| crystal | space group | theory | result |
|---|---|---|---|
| LiPb₂GaBr₆ | R3, no. 146 | r²SCAN+rVV10 | energy of formation -1.03 eV per atom |
| Fe₄Zn | I4/m, no. 87 | r2SCAN | wavelength (dip in reflectance) 480 nm; reflectance (dip in reflectance) 49 % |
| Zr3IBr7 | P3m1 | r²SCAN+rVV10 shifted to the HSE06 gap | refractive index at 589 nm (across c) 2.71; refractive index at 589 nm (along c) 2.47 |
| Ta₄Pt₃S₁₆ | C2/m, no. 12 | r²SCAN+rVV10 | states at the Fermi level per eV per atom of its element (Pt 5d) 0.030; states at the Fermi level per eV per atom of its element (Ta 5d) 0.19; states at the Fermi level per eV per atom of its element (S 3p) 0.074 |
| Li₃TlCl₆ | R3, no. 146 | r2SCAN | nearest neighbours (Li–Cl) 2.48 Å; nearest neighbours (Tl–Cl) 2.58 Å |
| ordered ZnSe₀.₅S₀.₅ | P3m1, no. 156 | HSE06 | computed least direct gap 2.66 eV; computed band gap with spin-orbit coupling 2.54 eV; computed least direct gap with spin-orbit coupling 2.54 eV |
| FeIr3Al2 | P4/mmm | r2SCAN | mean Bader charge (Fe) 0.85 e; mean Bader charge (Ir) -1.80 e; mean Bader charge (Al) 2.28 e |
| Ca₂N₂S | C2/c, no. 15 | r2SCAN | bulk over shear modulus 1.97; longitudinal sound speed 6.32 km/s; transverse sound speed 3.48 km/s; mean sound speed 3.87 km/s; Debye temperature 445 K; minimum lattice thermal conductivity 1.1 W/(m K) |